Ni2Pd4Co3In3 (space group P3m1)
functional: DFT-PBEsol
mean density of states in a window of roughly ±0.4 eV centred on E_F: 1.093 states/eV per atom
spin polarization near the Fermi level: -55.79 %
maximum local spin moment: 1.758 Bohr magnetons

Nb2Mo2AgCu3 (space group #99), +0.8% isotropic strain within the (001) plane
functional: TM
mean density of states in a window of roughly ±0.2 eV centred on E_F: 0.785 states/eV per atom

AlOBr (space group #59)
functional: HSE06+D3(BJ)
computed smallest direct gap: 6.007 eV

CuNbO3 (space group #12), +4.5% strain applied along the [100] axis
functional: hybrid DFT (HSE06)
maximum distance from O to its first-shell neighbors: 2.068 angstrom
average Poisson strain: -1.006 %

TiVSTe3 (space group #156), in the unit cell of TiTaSTe3
functional: hybrid DFT (HSE06)
net magnetization: 0.28 μB/atom

YPb2 (space group #63)
functional: BEEF-vdW
E_form: -0.34 eV/atom
experimental value: YPb2 (phase not stated): formation enthalpy -111.7 kJ/mol (direct isoperibol calorimetry)

Mo2RhNi (space group Pmmn)
functional: DFT (r2SCAN)
maximum distance from Rh to its first-shell neighbors: 2.797 angstrom

ScHfCu4Ga2 (space group P4/mmm)
functional: DFT (r2SCAN)
computed electronic band gap: 0.00 eV

ZrAu3 (space group Pmmn), +3% biaxial strain in the (010) plane, other dimensions held
functional: EAM (force field)
remark: doubtful: it relaxed to a cell whose proportions differ from the given one's by over 8%
E_strain: 29.00 meV per atom
average in-plane stress (tensile positive): 7.456 GPa

Rh4AuMg3 (space group P4/mmm)
functional: PET-OMat-S (machine-learned potential)
cell volume per atom: 15.4 Å^3/atom

InGaAlTe4 (space group #81), 67% unlike-species pairs, P-4 ordering
functional: DFT-PBEsol
mean density of states in a window of roughly ±0.4 eV centred on E_F: 0.320 states/eV per atom

TiGeO4 (space group #115)
functional: DFT-PBEsol
E_form: -2.30 eV/atom

Pb2Hg2SSe3 (space group #160)
functional: PBE0
computed electronic band gap: 1.42 eV

Pb2CdTe3 (space group I4/mmm)
functional: hybrid DFT (HSE06)
bulk modulus B_0: 42 GPa

Al2TeS (space group #123)
functional: SCAN
computed electronic band gap: 0.00 eV

fcc Ir (space group #225), -3% isotropic strain within the (110) plane
functional: PET-OMAD-S (machine-learned potential)
E_strain: 69.80 meV per atom
average in-plane stress (tensile positive): -26.73 GPa

Ti2SiGeO8 (space group Pmma)
functional: hybrid DFT (HSE06)
crystal density: 4.764 g/cm3
average distance from each atom to its closest neighbor: 1.862 angstrom
lattice parameter a: 6.284 angstrom
lattice parameter b: 2.838 angstrom
c: 12.68 angstrom
average nearest-neighbor distance at the 6-coordinate Ti site: 1.939 angstrom

Rh3Au (space group Cmmm)
functional: r2SCAN-L
E_form: 0.18 eV/atom

HfWO5 (space group Pm), +2% biaxial strain in the (001) plane
functional: PET-OMat-S (machine-learned potential)
cell volume per atom: 13.7 Å^3/atom

TiPd2Ag4 (space group #12)
functional: EAM (force field)
remark: doubtful: it relaxed to a cell whose proportions differ from the given one's by over 8%
cell volume per atom: 16.5 Å^3/atom

AuAg4 (space group #139)
functional: DFT-PBEsol
lattice parameter a: 2.851 angstrom
c: 20.54 angstrom
crystal density: 12.50 g/cm3
average distance from each atom to its closest neighbor: 2.851 angstrom

Nb4InGaC2 (space group #187), -2.4% isotropic strain within the (0001) plane
functional: DFT (r2SCAN)
lattice parameter a: 3.084 angstrom
c: 14.30 angstrom
crystal density: 8.183 g/cm3
average distance from each atom to its closest neighbor: 2.361 angstrom
smallest first-neighbour distance of gallium: 2.826 angstrom
maximum distance from Ga to its first-shell neighbors: 3.084 angstrom

double perovskite Sr2AlNbO6, +2.4% strain applied along the [111] axis
functional: hybrid DFT (HSE06)
remark: doubtful: the result may have an error that comes from the set-up or the analysis
electron band mass: 0.88 mₑ

W2MoCrN4 (space group #174)
functional: DFT (r2SCAN)
remark: doubtful
net magnetization: 0.19 μB/atom